TASK predicts that a Si vacancy with added H near the interface of SiO2 on 4H-SiC(11-20) (Δz = 2.3 Å into 4H-SiC from interface 1) (remark: one site in one model; the same calculation in HSE06 missed its lab check) has a position of the -1/-2 charge transition level relative to the valence-band maximum of 4H-SiC of 2.04 eV and a position of the -2/-3 charge transition level relative to the valence-band maximum of 4H-SiC of 2.76 eV.